Computed values

| formula | system | theory | electron affinity (EA) [eV] |
|---|---|---|---|
| PbBi2Se4 | sheet | HSE06@PBE | 4.90 |